Relaxed structures from a DFT study of Mo(acac)3 adsorbed on Mo(110) precovered with 9.1 O per nm²

They can include metastable forms and reference structures, such as a clean host or a free molecule. Learned potentials proposed many of the starting structures, and made any amorphous part.

A slab (C15H21Mo101O22), relaxed in rev-vdW-DF2 with the first 50 atoms held:
159
Lattice="13.6343 0 0 -4.5448 12.8545 0 0 0 27.5" pbc="T T F"
Mo 0 0 6
Mo 2.727 0 6
Mo 5.454 0 6
Mo 8.181 0 6
Mo 10.907 0 6
Mo -0.909 2.571 6
Mo 1.818 2.571 6
Mo 4.545 2.571 6
Mo 7.272 2.571 6
Mo 9.998 2.571 6
Mo -1.818 5.142 6
Mo 0.909 5.142 6
Mo 3.636 5.142 6
Mo 6.363 5.142 6
Mo 9.089 5.142 6
Mo -2.727 7.713 6
Mo 0 7.713 6
Mo 2.727 7.713 6
Mo 5.454 7.713 6
Mo 8.181 7.713 6
Mo -3.636 10.284 6
Mo -0.909 10.284 6
Mo 1.818 10.284 6
Mo 4.545 10.284 6
Mo 7.272 10.284 6
Mo 0.909 1.286 8.226
Mo 3.636 1.286 8.226
Mo 6.363 1.286 8.226
Mo 9.089 1.286 8.226
Mo 11.816 1.286 8.226
Mo 0 3.856 8.226
Mo 2.727 3.856 8.226
Mo 5.454 3.856 8.226
Mo 8.181 3.856 8.226
Mo 10.907 3.856 8.226
Mo -0.909 6.427 8.226
Mo 1.818 6.427 8.226
Mo 4.545 6.427 8.226
Mo 7.272 6.427 8.226
Mo 9.999 6.427 8.226
Mo -1.818 8.998 8.226
Mo 0.909 8.998 8.226
Mo 3.636 8.998 8.226
Mo 6.363 8.998 8.226
Mo 9.089 8.998 8.226
Mo -2.727 11.569 8.226
Mo 0 11.569 8.226
Mo 2.727 11.569 8.226
Mo 5.454 11.569 8.226
Mo 8.181 11.569 8.226
Mo 2.667 0.033 10.442
Mo 10.914 0.014 10.436
Mo 13.605 0.03 10.423
Mo 1.816 2.612 10.407
Mo 9.996 2.572 10.437
Mo 7.26 10.261 10.425
Mo 5.418 0.028 10.469
Mo 8.179 0.019 10.483
Mo -0.904 2.567 10.46
Mo 4.526 2.583 10.453
Mo 7.272 2.571 10.459
Mo 6.36 5.13 10.455
Mo 9.085 5.133 10.459
Mo 11.794 5.139 10.464
Mo 0.887 5.164 10.456
Mo 3.627 5.161 10.464
Mo -0.053 7.746 10.48
Mo 2.699 7.732 10.464
Mo 5.442 7.71 10.466
Mo 8.184 7.698 10.46
Mo 10.869 7.737 10.489
Mo -0.965 10.32 10.462
Mo 1.779 10.319 10.479
Mo 4.525 10.303 10.465
Mo 9.944 10.312 10.481
Mo 9.082 1.216 12.65
Mo 3.575 1.43 12.6
Mo 10.967 3.862 12.645
Mo 0.036 3.959 12.597
Mo 2.741 4.004 12.634
Mo 6.256 8.955 12.637
Mo 8.044 11.566 12.622
Mo 6.286 1.338 12.708
Mo 11.814 1.282 12.685
Mo 0.947 1.481 12.666
Mo 8.213 3.821 12.714
Mo 5.442 3.937 12.701
Mo 7.208 6.406 12.7
Mo -0.972 6.524 12.714
Mo 4.481 6.494 12.713
Mo 9.924 6.459 12.699
Mo 1.735 6.569 12.702
Mo 3.476 9.024 12.701
Mo -2.02 9.104 12.734
Mo 0.758 9.112 12.702
Mo 5.377 11.499 12.651
Mo 2.574 11.611 12.709
Mo -2.903 11.744 12.654
Mo -0.195 11.701 12.683
Mo 8.874 9.023 12.846
O -1.27 4.793 13.841
O 4.965 9.894 13.834
O -0.591 10.078 13.847
O 7.798 2.159 13.868
O 4.905 2.268 13.866
O 9.662 4.736 13.862
O 4.105 4.842 13.889
O 6.872 4.759 13.902
O 8.594 7.28 13.93
O -2.299 7.444 13.898
O 3.162 7.412 13.925
O 5.899 7.366 13.891
O 0.42 7.479 13.906
O 2.184 9.97 13.904
O 4.114 12.459 13.854
O 1.244 12.554 13.882
O 1.478 4.791 14.202
Mo 13.607 0.015 14.665
O 7.726 11.297 14.69
O 11.921 1.234 14.947
O 1.173 1.767 14.866
C 8.062 9.941 14.887
O -2.919 11.636 14.87
C 9.452 9.597 15.161
C -3.033 10.381 15.319
H 9.304 1.943 15.467
H 10.381 3.348 15.495
C 1.696 4.726 15.518
H 9.558 8.598 15.591
H 6.068 9.522 15.658
C 1.956 2.196 15.832
H 3.546 0.813 15.891
H 2.345 6.729 15.873
H 7.241 8.197 15.883
C 7.114 9.287 15.881
C 10.134 2.412 16.02
C 11.309 1.507 16.083
H 0.62 6.464 16.09
H -1.751 8.845 16.122
H -1.022 10.482 16.086
C 2.063 3.551 16.169
C -1.947 9.92 16.244
C 1.607 6.009 16.264
C 2.765 1.188 16.58
O 9.106 12.598 16.759
H 2.169 0.324 16.896
H 7.356 9.679 16.886
H 9.773 2.658 17.025
H 2.508 3.723 17.151
C 11.704 0.995 17.322
H 1.761 5.85 17.337
H -2.303 10.089 17.276
H 3.269 1.643 17.441
C 12.786 0.152 17.615
H 11.081 1.29 18.164
H 8.387 11.419 19.035
C 8.456 12.518 19.021
H -4.162 12.78 19.353
H 12.27 0.076 19.726

A slab (C15H21Mo101O22), relaxed in rev-vdW-DF2 with the first 50 atoms held:
159
Lattice="13.6343 0 0 -4.5448 12.8545 0 0 0 27.5" pbc="T T F"
Mo 0 0 6
Mo 2.727 0 6
Mo 5.454 0 6
Mo 8.181 0 6
Mo 10.907 0 6
Mo -0.909 2.571 6
Mo 1.818 2.571 6
Mo 4.545 2.571 6
Mo 7.272 2.571 6
Mo 9.998 2.571 6
Mo -1.818 5.142 6
Mo 0.909 5.142 6
Mo 3.636 5.142 6
Mo 6.363 5.142 6
Mo 9.089 5.142 6
Mo -2.727 7.713 6
Mo 0 7.713 6
Mo 2.727 7.713 6
Mo 5.454 7.713 6
Mo 8.181 7.713 6
Mo -3.636 10.284 6
Mo -0.909 10.284 6
Mo 1.818 10.284 6
Mo 4.545 10.284 6
Mo 7.272 10.284 6
Mo 0.909 1.286 8.226
Mo 3.636 1.286 8.226
Mo 6.363 1.286 8.226
Mo 9.089 1.286 8.226
Mo 11.816 1.286 8.226
Mo 0 3.856 8.226
Mo 2.727 3.856 8.226
Mo 5.454 3.856 8.226
Mo 8.181 3.856 8.226
Mo 10.907 3.856 8.226
Mo -0.909 6.427 8.226
Mo 1.818 6.427 8.226
Mo 4.545 6.427 8.226
Mo 7.272 6.427 8.226
Mo 9.999 6.427 8.226
Mo -1.818 8.998 8.226
Mo 0.909 8.998 8.226
Mo 3.636 8.998 8.226
Mo 6.363 8.998 8.226
Mo 9.089 8.998 8.226
Mo -2.727 11.569 8.226
Mo 0 11.569 8.226
Mo 2.727 11.569 8.226
Mo 5.454 11.569 8.226
Mo 8.181 11.569 8.226
Mo 2.668 0.033 10.442
Mo 10.914 0.014 10.436
Mo 13.605 0.03 10.423
Mo 1.816 2.612 10.408
Mo 9.996 2.572 10.437
Mo 7.26 10.261 10.425
Mo 5.418 0.028 10.47
Mo 8.179 0.019 10.483
Mo -0.904 2.567 10.46
Mo 4.527 2.583 10.453
Mo 7.272 2.571 10.459
Mo 6.36 5.13 10.455
Mo 9.084 5.133 10.459
Mo 11.794 5.139 10.464
Mo 0.887 5.164 10.456
Mo 3.627 5.161 10.464
Mo -0.053 7.746 10.48
Mo 2.699 7.732 10.464
Mo 5.442 7.71 10.466
Mo 8.184 7.698 10.46
Mo 10.869 7.737 10.489
Mo -0.965 10.32 10.462
Mo 1.779 10.319 10.479
Mo 4.525 10.303 10.465
Mo 9.944 10.312 10.481
Mo 9.082 1.216 12.65
Mo 3.575 1.43 12.601
Mo 10.967 3.863 12.645
Mo 0.036 3.958 12.597
Mo 2.741 4.004 12.634
Mo 6.256 8.956 12.637
Mo 8.044 11.566 12.621
Mo 6.286 1.338 12.708
Mo 11.814 1.283 12.685
Mo 0.947 1.481 12.666
Mo 8.213 3.821 12.714
Mo 5.442 3.937 12.701
Mo 7.207 6.406 12.699
Mo -0.972 6.524 12.714
Mo 4.481 6.494 12.713
Mo 9.924 6.459 12.698
Mo 1.735 6.569 12.702
Mo 3.475 9.024 12.701
Mo -2.02 9.104 12.733
Mo 0.758 9.112 12.702
Mo 5.377 11.499 12.651
Mo 2.574 11.611 12.709
Mo -2.903 11.744 12.654
Mo -0.195 11.701 12.683
Mo 8.873 9.023 12.846
O -1.27 4.793 13.841
O 4.965 9.894 13.834
O -0.591 10.078 13.848
O 7.799 2.16 13.869
O 4.905 2.268 13.866
O 9.662 4.736 13.862
O 4.105 4.842 13.889
O 6.872 4.759 13.902
O 8.594 7.279 13.93
O -2.299 7.444 13.897
O 3.162 7.412 13.925
O 5.899 7.366 13.891
O 0.42 7.479 13.906
O 2.184 9.97 13.904
O 4.114 12.459 13.854
O 1.244 12.554 13.882
O 1.479 4.79 14.202
Mo 13.605 0.014 14.665
O 7.723 11.298 14.689
O 11.922 1.236 14.947
O 1.171 1.766 14.866
C 8.058 9.942 14.888
O -2.921 11.635 14.87
C 9.449 9.597 15.161
C -3.036 10.38 15.319
H 9.316 1.977 15.458
H 10.409 3.37 15.505
C 1.699 4.724 15.518
H 9.553 8.598 15.592
H 6.065 9.525 15.659
C 1.956 2.194 15.831
H 3.539 0.801 15.887
H 2.355 6.725 15.874
H 7.236 8.199 15.884
C 7.11 9.288 15.882
C 10.148 2.433 16.02
C 11.314 1.516 16.083
H 0.628 6.466 16.09
H -1.755 8.843 16.12
H -1.025 10.479 16.086
C 2.066 3.549 16.168
C -1.951 9.917 16.243
C 1.615 6.007 16.264
C 2.764 1.184 16.579
O 9.102 12.595 16.759
H 2.164 0.325 16.902
H 7.353 9.681 16.887
H 9.784 2.675 17.026
H 2.513 3.719 17.149
C 11.706 1 17.322
H 1.768 5.848 17.337
H -2.306 10.086 17.276
H 3.275 1.64 17.435
C 12.782 0.15 17.614
H 11.084 1.299 18.164
H 8.344 11.412 19.031
C 8.446 12.509 19.019
H -4.163 12.74 19.345
H 12.275 0.087 19.727

A slab (C15H21Mo101O22), relaxed in rev-vdW-DF2 with the first 50 atoms held:
159
Lattice="13.6343 0 0 -4.5448 12.8545 0 0 0 27.5" pbc="T T F"
Mo 0 0 6
Mo 2.727 0 6
Mo 5.454 0 6
Mo 8.181 0 6
Mo 10.907 0 6
Mo -0.909 2.571 6
Mo 1.818 2.571 6
Mo 4.545 2.571 6
Mo 7.272 2.571 6
Mo 9.998 2.571 6
Mo -1.818 5.142 6
Mo 0.909 5.142 6
Mo 3.636 5.142 6
Mo 6.363 5.142 6
Mo 9.089 5.142 6
Mo -2.727 7.713 6
Mo 0 7.713 6
Mo 2.727 7.713 6
Mo 5.454 7.713 6
Mo 8.181 7.713 6
Mo -3.636 10.284 6
Mo -0.909 10.284 6
Mo 1.818 10.284 6
Mo 4.545 10.284 6
Mo 7.272 10.284 6
Mo 0.909 1.286 8.226
Mo 3.636 1.286 8.226
Mo 6.363 1.286 8.226
Mo 9.089 1.286 8.226
Mo 11.816 1.286 8.226
Mo 0 3.856 8.226
Mo 2.727 3.856 8.226
Mo 5.454 3.856 8.226
Mo 8.181 3.856 8.226
Mo 10.907 3.856 8.226
Mo -0.909 6.427 8.226
Mo 1.818 6.427 8.226
Mo 4.545 6.427 8.226
Mo 7.272 6.427 8.226
Mo 9.999 6.427 8.226
Mo -1.818 8.998 8.226
Mo 0.909 8.998 8.226
Mo 3.636 8.998 8.226
Mo 6.363 8.998 8.226
Mo 9.089 8.998 8.226
Mo -2.727 11.569 8.226
Mo 0 11.569 8.226
Mo 2.727 11.569 8.226
Mo 5.454 11.569 8.226
Mo 8.181 11.569 8.226
Mo -0.007 0.033 10.429
Mo 10.9 0.002 10.444
Mo 1.815 2.596 10.427
Mo 4.535 2.589 10.446
Mo 9.985 2.579 10.427
Mo 12.719 2.575 10.446
Mo 6.358 5.133 10.448
Mo 5.433 7.703 10.443
Mo 4.52 10.3 10.448
Mo 7.257 10.251 10.413
Mo 2.682 0.032 10.471
Mo 5.427 0.028 10.485
Mo 8.177 0.014 10.479
Mo 7.273 2.574 10.459
Mo 3.62 5.147 10.459
Mo 9.078 5.147 10.453
Mo 11.794 5.15 10.461
Mo 0.885 5.16 10.459
Mo -0.05 7.749 10.485
Mo 2.7 7.73 10.474
Mo 8.16 7.716 10.473
Mo 10.861 7.747 10.486
Mo -0.961 10.324 10.479
Mo 1.789 10.314 10.466
Mo 9.948 10.308 10.479
Mo 8.079 11.591 12.523
Mo 9.09 1.238 12.643
Mo 10.957 3.899 12.631
Mo 0.027 3.952 12.608
Mo 2.727 3.952 12.641
Mo 3.496 8.996 12.641
Mo 6.204 8.974 12.63
Mo 5.447 11.531 12.627
Mo 6.291 1.322 12.695
Mo 3.546 1.431 12.681
Mo 11.786 1.357 12.663
Mo 0.847 1.465 12.687
Mo 8.206 3.841 12.697
Mo 5.431 3.908 12.698
Mo 7.19 6.415 12.686
Mo -0.97 6.531 12.714
Mo 1.729 6.537 12.687
Mo 4.478 6.465 12.69
Mo 9.909 6.493 12.688
Mo -2.015 9.111 12.699
Mo 0.764 9.094 12.719
Mo 2.686 11.557 12.73
Mo -0.108 11.665 12.699
Mo -2.903 11.695 12.793
Mo 8.87 9.056 12.911
O -1.287 4.803 13.842
O 9.647 4.771 13.839
O 7.82 2.166 13.853
O 4.965 2.269 13.884
O 4.089 4.82 13.882
O 6.863 4.769 13.885
O 8.567 7.272 13.929
O 0.432 7.443 13.911
O 3.178 7.413 13.89
O 5.864 7.386 13.869
O -2.309 7.457 13.881
O 2.268 9.926 13.903
O -0.566 10.016 13.875
O 4.191 12.446 13.855
O 1.35 12.518 13.877
O -1.408 12.717 13.852
O 1.454 4.692 14.217
O 7.192 11.378 14.439
Mo 8.767 12.824 14.651
C 7.414 10.005 14.752
O 11.744 1.326 14.932
O 0.993 1.622 14.89
O -3.36 11.441 14.925
C 8.728 9.589 15.214
H 5.29 9.716 15.247
C 9.99 10.183 15.301
H 9.262 2.472 15.402
C 1.686 4.595 15.528
H 10.585 3.641 15.57
H 8.693 8.613 15.703
C 6.29 9.526 15.667
H -1.584 9.841 15.834
C 1.718 2.042 15.902
H 2.55 6.516 15.851
H 6.374 8.456 15.883
C 10.138 2.74 16.015
C 11.123 1.631 16.056
H 0.809 6.452 16.071
H 3.08 0.463 16.203
C 1.931 3.399 16.195
H -2.674 8.456 16.16
C -2.589 9.55 16.161
C 1.739 5.889 16.258
H 6.369 10.107 16.604
O 8.604 12.39 16.709
C 2.318 1.003 16.794
H 9.783 2.981 17.024
H 1.578 0.255 17.108
H 2.348 3.554 17.192
H -2.74 9.922 17.191
C 11.349 0.977 17.271
H 1.878 5.738 17.334
C 7.734 12.823 17.549
H 2.796 1.455 17.67
H 10.72 1.304 18.097
H 7.598 11.102 18.806
C 7.78 12.183 18.909
H 8.787 12.298 19.338
H 7.04 12.608 19.596

A slab (C15H21Mo101O22, net moment 0.8 μB), relaxed in rev-vdW-DF2 with the first 50 atoms held:
159
Lattice="13.6343 0 0 -4.5448 12.8545 0 0 0 27.5" pbc="T T F"
Mo 0 0 6
Mo 2.727 0 6
Mo 5.454 0 6
Mo 8.181 0 6
Mo 10.907 0 6
Mo -0.909 2.571 6
Mo 1.818 2.571 6
Mo 4.545 2.571 6
Mo 7.272 2.571 6
Mo 9.998 2.571 6
Mo -1.818 5.142 6
Mo 0.909 5.142 6
Mo 3.636 5.142 6
Mo 6.363 5.142 6
Mo 9.089 5.142 6
Mo -2.727 7.713 6
Mo 0 7.713 6
Mo 2.727 7.713 6
Mo 5.454 7.713 6
Mo 8.181 7.713 6
Mo -3.636 10.284 6
Mo -0.909 10.284 6
Mo 1.818 10.284 6
Mo 4.545 10.284 6
Mo 7.272 10.284 6
Mo 0.909 1.286 8.226
Mo 3.636 1.286 8.226
Mo 6.363 1.286 8.226
Mo 9.089 1.286 8.226
Mo 11.816 1.286 8.226
Mo 0 3.856 8.226
Mo 2.727 3.856 8.226
Mo 5.454 3.856 8.226
Mo 8.181 3.856 8.226
Mo 10.907 3.856 8.226
Mo -0.909 6.427 8.226
Mo 1.818 6.427 8.226
Mo 4.545 6.427 8.226
Mo 7.272 6.427 8.226
Mo 9.999 6.427 8.226
Mo -1.818 8.998 8.226
Mo 0.909 8.998 8.226
Mo 3.636 8.998 8.226
Mo 6.363 8.998 8.226
Mo 9.089 8.998 8.226
Mo -2.727 11.569 8.226
Mo 0 11.569 8.226
Mo 2.727 11.569 8.226
Mo 5.454 11.569 8.226
Mo 8.181 11.569 8.226
Mo 2.667 0.037 10.429
Mo 10.923 0.017 10.441
Mo -0.872 2.59 10.442
Mo 1.838 2.618 10.394
Mo 4.543 2.583 10.446
Mo 6.368 5.128 10.448
Mo -0.985 10.318 10.425
Mo 4.501 10.274 10.443
Mo 5.423 0.018 10.471
Mo 8.188 0.001 10.511
Mo 13.602 0.022 10.464
Mo 10.017 2.547 10.472
Mo 7.288 2.554 10.46
Mo 9.092 5.128 10.456
Mo 11.797 5.145 10.456
Mo 0.889 5.167 10.452
Mo 3.637 5.163 10.46
Mo -0.062 7.743 10.463
Mo 2.689 7.717 10.462
Mo 5.44 7.707 10.468
Mo 8.175 7.703 10.462
Mo 10.855 7.74 10.494
Mo 1.751 10.293 10.453
Mo 7.241 10.286 10.456
Mo 9.924 10.313 10.495
Mo 1.044 1.497 12.64
Mo 3.633 1.45 12.592
Mo 0.063 3.982 12.603
Mo 2.767 4.014 12.623
Mo 6.227 8.925 12.65
Mo -0.167 11.691 12.611
Mo 6.34 1.359 12.691
Mo 12.045 1.447 12.728
Mo 8.236 3.825 12.688
Mo 5.476 3.942 12.7
Mo 11.003 3.885 12.653
Mo 7.204 6.393 12.701
Mo 9.903 6.442 12.7
Mo -0.979 6.535 12.694
Mo 4.466 6.487 12.72
Mo 1.726 6.576 12.698
Mo 3.424 8.995 12.696
Mo -1.998 9.107 12.715
Mo 0.659 9.142 12.682
Mo 5.231 11.355 12.694
Mo 2.52 11.56 12.704
Mo 7.976 11.581 12.702
Mo -2.819 11.69 12.658
Mo 9.248 1.161 12.836
Mo 8.844 9.024 12.805
O 10.791 0.07 13.546
O 7.893 2.125 13.841
O 1.171 12.55 13.843
O 4.973 2.277 13.867
O 6.91 4.744 13.903
O 9.681 4.735 13.866
O -1.244 4.823 13.852
O 4.132 4.825 13.893
O 5.902 7.334 13.905
O 8.58 7.286 13.921
O -2.325 7.448 13.869
O 3.137 7.394 13.938
O 0.388 7.515 13.889
O 4.903 9.784 13.897
O 2.086 9.94 13.894
O 3.933 12.342 13.892
O 1.501 4.783 14.203
Mo 0.226 0.083 14.713
O -2.754 11.63 14.746
O 1.511 1.779 14.822
C -2.751 10.233 14.821
O 8.015 11.364 14.808
O 12.346 1.464 15.07
C 9.626 9.561 15.077
C 8.312 10.047 15.094
H -0.637 10.253 15.365
H 9.83 2.39 15.477
C 1.72 4.737 15.521
H 9.739 8.546 15.462
H 10.996 3.707 15.667
H -1.458 8.696 15.682
H 6.258 9.654 15.654
C -1.579 9.786 15.688
C 2.229 2.253 15.819
H 4.01 1.136 15.929
H 2.166 6.794 15.883
H 7.373 8.28 15.898
C 7.275 9.371 15.948
C 10.642 2.767 16.119
H 0.469 6.359 16.077
C 11.754 1.779 16.199
C 2.204 3.606 16.174
C 1.495 6.005 16.264
C 3.108 1.295 16.553
H 2.627 0.321 16.7
H -1.787 10.12 16.721
O -4.192 12.749 16.813
H 7.434 9.696 16.993
H 10.226 2.98 17.11
H 2.623 3.814 17.161
H 1.649 5.864 17.339
C 12.126 1.249 17.436
H 3.439 1.708 17.514
C 13.177 0.352 17.696
H 11.538 1.577 18.29
H 8.781 11.626 19.123
C 8.877 12.722 19.099
H 0.82 0.105 19.395
H 12.725 0.306 19.822

A slab (C15H21Mo101O22, net moment 2.4 μB), relaxed in rev-vdW-DF2 with the first 50 atoms held:
159
Lattice="13.6343 0 0 -4.5448 12.8545 0 0 0 32.5" pbc="T T F"
Mo 0 0 6
Mo 2.727 0 6
Mo 5.454 0 6
Mo 8.181 0 6
Mo 10.907 0 6
Mo -0.909 2.571 6
Mo 1.818 2.571 6
Mo 4.545 2.571 6
Mo 7.272 2.571 6
Mo 9.998 2.571 6
Mo -1.818 5.142 6
Mo 0.909 5.142 6
Mo 3.636 5.142 6
Mo 6.363 5.142 6
Mo 9.089 5.142 6
Mo -2.727 7.713 6
Mo 0 7.713 6
Mo 2.727 7.713 6
Mo 5.454 7.713 6
Mo 8.181 7.713 6
Mo -3.636 10.284 6
Mo -0.909 10.284 6
Mo 1.818 10.284 6
Mo 4.545 10.284 6
Mo 7.272 10.284 6
Mo 0.909 1.286 8.227
Mo 3.636 1.286 8.227
Mo 6.363 1.286 8.227
Mo 9.089 1.286 8.227
Mo 11.816 1.286 8.227
Mo 0 3.856 8.227
Mo 2.727 3.856 8.227
Mo 5.454 3.856 8.227
Mo 8.181 3.856 8.227
Mo 10.907 3.856 8.227
Mo -0.909 6.427 8.227
Mo 1.818 6.427 8.227
Mo 4.545 6.427 8.227
Mo 7.272 6.427 8.227
Mo 9.999 6.427 8.227
Mo -1.818 8.998 8.227
Mo 0.909 8.998 8.227
Mo 3.636 8.998 8.227
Mo 6.363 8.998 8.227
Mo 9.089 8.998 8.227
Mo -2.727 11.569 8.227
Mo 0 11.569 8.227
Mo 2.727 11.569 8.227
Mo 5.454 11.569 8.227
Mo 8.181 11.569 8.227
Mo 8.168 0.009 10.449
Mo 1.824 2.568 10.423
Mo 7.262 2.57 10.438
Mo 0.891 5.157 10.449
Mo -2.708 7.713 10.447
Mo -0.912 10.265 10.409
Mo 1.808 10.255 10.428
Mo 9.977 10.307 10.426
Mo -1.811 12.833 10.43
Mo -0.002 0.017 10.478
Mo 10.899 0.019 10.491
Mo 4.544 2.543 10.485
Mo -0.891 2.583 10.479
Mo 10.004 2.594 10.458
Mo -1.794 5.143 10.459
Mo 3.624 5.132 10.507
Mo 6.358 5.155 10.48
Mo 9.088 5.163 10.488
Mo -0.014 7.717 10.452
Mo 2.702 7.708 10.48
Mo 5.441 7.72 10.461
Mo 8.198 7.737 10.462
Mo 4.531 10.279 10.466
Mo 7.242 10.315 10.495
Mo 0.903 12.828 10.486
Mo -1.878 9.018 12.548
Mo 1.812 6.435 12.645
Mo 6.299 9.051 12.638
Mo -2.663 11.511 12.571
Mo 2.711 11.507 12.574
Mo -0.002 11.605 12.643
Mo 0.966 1.215 12.652
Mo 3.643 1.334 12.67
Mo 6.47 1.309 12.7
Mo 11.772 1.281 12.713
Mo 9.085 1.471 12.671
Mo 5.533 3.747 12.693
Mo 0.036 3.783 12.661
Mo 2.685 3.883 12.677
Mo 8.157 3.903 12.653
Mo 10.884 3.872 12.704
Mo 4.57 6.417 12.664
Mo 9.963 6.422 12.654
Mo 9.084 8.956 12.666
Mo 0.843 9.051 12.656
Mo 8.187 11.538 12.746
Mo 5.393 11.734 12.717
Mo -0.952 6.378 12.782
Mo 7.188 6.551 12.758
Mo 3.579 9.012 12.778
O 8.104 0.026 13.775
O 5.047 0.334 13.823
O -0.319 2.152 13.85
O 3.14 5.525 13.825
O -0.598 8.087 13.806
O -3.914 12.394 13.84
O 10.47 2.243 13.935
O 4.058 2.94 13.856
O -1.28 4.745 13.891
O 9.485 4.806 13.859
O 5.938 5.417 13.855
O 8.635 7.352 13.882
O 2.169 8.076 13.857
O 7.763 9.862 13.864
O 4.979 10.002 13.853
O 6.848 12.49 13.932
H 12.075 0.874 15.92
H 3.308 10.01 15.992
H 5.638 9.385 16.076
H 3.487 11.783 16.067
H 11.897 2.606 16.322
H 7.688 8.235 16.285
C 12.22 1.633 16.706
C 3.456 10.858 16.671
H -0.334 1.657 16.918
H 8.894 9.355 16.959
C 5.767 9.898 17.027
C 8.004 8.75 17.198
C 4.729 10.737 17.449
H 2.606 10.945 17.361
C 6.945 9.653 17.744
C 11.475 1.213 17.924
H 10.285 2.98 18.034
H 8.306 8.018 17.962
O 11.805 0.051 18.401
C 10.494 2.025 18.513
O 4.792 11.471 18.52
O 7.198 10.172 18.91
C 9.828 1.734 19.71
H 8.791 3.634 19.726
Mo 6.332 11.774 19.771
C 8.855 2.708 20.306
O 9.999 0.645 20.39
H 7.86 2.24 20.353
O 7.858 11.999 21.114
O 5.417 10.689 21.232
H 9.151 2.94 21.34
C 8.018 11.508 22.293
C 5.83 10.335 22.404
H -3.485 11.428 22.375
H 4.676 8.552 22.623
C 7.068 10.704 22.944
H 0.364 0.09 22.956
C 9.318 11.854 22.958
C 4.871 9.481 23.18
H 3.909 10.005 23.273
H 7.307 10.351 23.946
H 9.371 11.478 23.987
H 5.25 9.232 24.178
